DFT results

KH3S2O8 (space group P21/c) by r2SCAN -> per-atom electron population of the occupied O(2p) states 4.9, oxygen 2p band centre (filled states only, valence band top at zero) -2.96 eV
RbAgCmTe3 (space group Cmcm) by r²SCAN+rVV10 -> zz component of the Rb electric-field-gradient tensor in its principal axis system 0.73 ×10²¹ V/m², EFG asymmetry (Rb) 0.11, Rb NQCC (absolute value) 2.35 MHz, highest NQR transition frequency for Rb 1.18 MHz, zz component of the Ag electric-field-gradient tensor in its principal axis system -2.82 ×10²¹ V/m², EFG asymmetry (Ag) 0.47
C6H5N3O3 (space group P21/c) by r²SCAN+rVV10 -> ⟨q_Bader⟩(C) 0.37 e, ⟨q_Bader⟩(H) 0.25 e, ⟨q_Bader⟩(O) -0.57 e, ⟨q_Bader⟩(N) -0.58 e
Ga2Rh9Fe (space group P4/mmm) by r2SCAN -> magnetic moment 0.00 μ_B/atom